Computed values

Formula, Symmetry, System, Method, Result
WMoO6, R3m, at 6 GPa, revPBE0, calculated energy band gap 4.2 eV
SrAg4Zn, P-6m2, -, r²SCAN, unit-cell parameter a 5.764 Å; lattice parameter c 4.397 Å; ρ 7.672 g cm⁻³; avg. NN distance rNN 2.843 Å; average nearest-neighbor distance around Zn (CN = 6) 2.739 Å
TaRh, P4/mmm, -, HSE06, atomic volume 16 Å3/atom
tetragonal SbAlO2S, P4mm, -, LDA, direction-averaged hole mass mh (harmonic mean) 0.484 m₀